Computed values

DFT (r2SCAN) run on Lu3Sb2S in P-3m1 finished: ρλ along the c-axis = 54.05 10⁻¹⁶ Ω m²